DFT results

At the r²SCAN on r²SCAN+rVV10 geometries level, a surface O atom (bonded to Ti; accepting an H bond from N, accepting an H bond from O; 0.3 Å below the adsorbate-free surface's top heavy atom) beside reacted Zr(NMe2)4 (turned into C8H26N4Zr (with H2 from the slab, on O)) on hydroxylated anatase TiO2(001), with 4.7 terminal OH per nm² (coverage 0.78 per nm²) (remark: the real surface's full reconstruction is left out; other products may be lower) shows a ground-state QTAIM charge of O of -1.05 e and an atoms-in-molecules (AIM) charge on O with the core vacancy present and its charge counted of -0.66 e.